Simulation summary

crystal & case & method & remark & result \\
\hline
C$_{2}$H$_{2}$/RuSi(110) (CsCl-type, Ru/Si-terminated) & - & detailed balance with unit sticking on r²SCAN+rVV10//rev-vdW-DF2 & the same calculation in rev-vdW-DF2 missed its lab check on binding energies & desorption rate constant at 200 °C, log10(k/s⁻¹) -4.1; desorption rate constant at 300 °C, log10(k/s⁻¹) -0.4; desorption rate constant at 400 °C, log10(k/s⁻¹) 2.2 \\
aqueous [Cu(H2PO4)(H2O)2] & T-shaped, singlet, ligand bound by 1 phosphoryl O, protonated at phosphoryl O ×2; ligand, in any protonation state: phosphate & B3LYP-D4/C-PCM with 12 explicit outer waters & - & average Cu–O(phosphoryl) bond length 1.937 Å; average Cu–OH₂ bond length 2.144 Å; number of H-bonds donated by the solute to the outer waters 5; no. of H-bonds accepted from outer H₂O 6 \\
bare Mo(110) & reaction [C4H9S]* + Mo(MeCp)(CO)2(NO) → [C4H9S]Mo(MeCp)(CO)(NO)* + CO (Mo(MeCp)(CO)2(NO) = dicarbonyl(methylcyclopentadienyl)(nitrosyl)molybdenum) at a full inhibitor layer of butanethiol (bound by BuSH → C4H9S* + ½ H2; 5.9 per nm²), 1.54 nm² cell, gas at 10 Pa & transition-state theory on r²SCAN+rVV10 & not checked against measurements; from a constrained structure, not a true saddle; with estimated vibrations & log10 of the attempt frequency for reaction from the adsorbed state in s⁻¹ at 250 °C 9.6; log10(k/s⁻¹) from the adsorbed state at 250 °C -40.6 \\
SiO$_{2}$ (amorphous, 4.1 surface OH per nm²) & C atom (in C6H6N; bonded to H and 2 C; one of 5 alike) of the adsorbed product of the step OH* + aniline → NHPh* + H2O, θ = 0.69 nm⁻² & PBEsol ΔSCF on r²SCAN+rVV10 geometries & not checked against measurements; one small patch, and a learned potential made the glass; the surface is metastable, as it has a lower form; the product may have lower forms & core-level C 1s binding-energy shift (relative to C bonded to H and 2 C in gaseous aniline, 1.39 and 1.40 Å from its heavy neighbours) 0.02 eV \\